Compound, Symmetry, Theory, Birefringence, Refractive index
Br4I2SeTl2, #87, "r2SCAN, of the electrons alone", 0.179, 2.541